Compound, Symmetry, Case, Method, Remark, Result
N5Sc4Y, R-3m, -1% [0001] uniaxial strain, DFT-PBEsol, -, energy relative to the unstrained structure 1.460 meV/atom; stress along the uniaxial loading direction (positive for tension) -3.769 GPa
GeBi2Te4, -, "sheet, +2% biaxial strain in its plane", DFT-PBE, -, energy relative to the unstrained structure 5.096 meV/atom; avg. in-plane σ_2D (tension > 0) 1.838 N/m
Hg3S5SeZn3, P3m1, ε_biax = -2% in the (0001) plane, MACE-MPA-0+D3(BJ) (machine-learned potential), -, energy relative to the unstrained structure 5.658 meV/atom; avg. in-plane stress (+ = tension) -2.012 GPa
chalcopyrite CdSiAs2, I-42d, +3% biaxial strain in the (001) plane, DFT-PBE, -, energy relative to the unstrained structure 9.948 meV/atom; avg. in-plane stress (+ = tension) 2.100 GPa
PPbSY, P4/mmm, ε_biax = +1.2% in the (001) plane, SevenNet-0 (machine-learned potential), -, energy relative to the unstrained structure 3.892 meV/atom; avg. in-plane stress (+ = tension) 2.062 GPa
As4Co3Ni3P2, Cm, ε_biax = +1.6% in the (010) plane, MACE-MPA-0 (machine-learned potential), -, energy relative to the unstrained structure 3.297 meV/atom; avg. in-plane stress (+ = tension) 2.364 GPa
Ag5CuSn2, Pmm2, ε_biax = -3% in the (100) plane, PET-OMAD-S (machine-learned potential), -, energy relative to the unstrained structure 12.71 meV/atom; avg. in-plane stress (+ = tension) -4.218 GPa
CNTa2, P4/nmm, ε_biax = +3% in the (100) plane, SevenNet-0 (machine-learned potential), -, energy relative to the unstrained structure 20.75 meV/atom; avg. in-plane stress (+ = tension) 9.745 GPa
C3HfV4, P6_3/mmc, -1% [0001] uniaxial strain, GFN1-xTB (tight binding), doubtful: it relaxed to a cell whose proportions differ from the given one's by over 8%, energy relative to the unstrained structure 0.544 meV/atom; stress along the uniaxial loading direction (positive for tension) -2.038 GPa
ordered Hg0.5Zn0.5S, R3m, "(0001) biaxial strain, ε_∥ = +3%, ε_⊥ = 0", DFT (LDA), -, energy relative to the unstrained structure 18.84 meV/atom; avg. in-plane stress (+ = tension) 4.359 GPa
AgClLaN, R3m, "(0001) biaxial strain, ε_∥ = +3%, ε_⊥ = 0", DFT-PBEsol, -, energy relative to the unstrained structure 17.61 meV/atom; avg. in-plane stress (+ = tension) 4.641 GPa
rutile VO2, P42/mnm, +1% uniaxial strain along [001], PET-OMat-S (machine-learned potential), doubtful: it relaxed to a cell whose proportions differ from the given one's by over 8%, energy relative to the unstrained structure 0.755 meV/atom; stress along the uniaxial loading direction (positive for tension) 2.469 GPa
CHf2Si, R-3m, shear strain of +2.25% between the [11-20] and [0001] directions, PET-OMAD-S (machine-learned potential), -, energy relative to the unstrained structure 1.968 meV/atom; shearing stress 1.851 GPa
Hg2LaMg, Fm-3m, -1% [110] uniaxial strain, PET-OMat-S (machine-learned potential), -, energy relative to the unstrained structure 0.301 meV/atom; stress along the uniaxial loading direction (positive for tension) -0.368 GPa
nickel disilicide, Fm-3m, ε_biax = +0.75% in the (001) plane, MACE-MPA-0 (machine-learned potential), -, energy relative to the unstrained structure 0.868 meV/atom; avg. in-plane stress (+ = tension) 1.371 GPa
HfNi2Si4Ti, Pm, -2% [100] uniaxial strain, MACE-MPA-0 (machine-learned potential), -, energy relative to the unstrained structure 2.686 meV/atom; stress along the uniaxial loading direction (positive for tension) -2.966 GPa
CuAlSSe, R3m, "-2.25% biaxial strain in the (11-20) plane, other dimensions held", DFT-PBE, -, energy relative to the unstrained structure 6.776 meV/atom; avg. in-plane stress (+ = tension) -2.559 GPa
ordered Mg0.5Cd0.5S, P3m1, +1.5% [11-20] uniaxial strain, PET-OMat-S (machine-learned potential), -, energy relative to the unstrained structure 0.881 meV/atom; stress along the uniaxial loading direction (positive for tension) 0.757 GPa
vanadium ditelluride, -, "sheet, uniaxial strain of +2.25% in the sheet plane, transverse to the shortest primitive vector, no Poisson relaxation", PET-OMat-S (machine-learned potential), -, energy relative to the unstrained structure 2.525 meV/atom; uniaxial stress (tension positive) 0.913 N/m
Hg2Te3Zn, C2, "(100) biaxial strain, ε_∥ = +2%, ε_⊥ = 0", PET-OMat-S (machine-learned potential), -, energy relative to the unstrained structure 2.440 meV/atom; avg. in-plane stress (+ = tension) 0.572 GPa
Al2NP, P3m1, "(0001) biaxial strain, ε_∥ = +2%, ε_⊥ = 0", DFT-r2SCAN, -, energy relative to the unstrained structure 9.972 meV/atom; avg. in-plane stress (+ = tension) 5.250 GPa
Fe2PtNi5, Pmmm, -2% biaxial strain in the (001) plane, PET-OMat-S (machine-learned potential), -, energy relative to the unstrained structure 7.456 meV/atom; avg. in-plane stress (+ = tension) -5.178 GPa
Ga3InSe2Te2, P3m1, "(0001) biaxial strain, ε_∥ = -2.4%, ε_⊥ = 0", PBE+D4, -, energy relative to the unstrained structure 10.29 meV/atom; avg. in-plane stress (+ = tension) -2.561 GPa
NbO4V, Cmmm, ε_biax = +2% in the (010) plane, SevenNet-l3i5 (machine-learned potential), -, energy relative to the unstrained structure 14.94 meV/atom; avg. in-plane stress (+ = tension) 9.955 GPa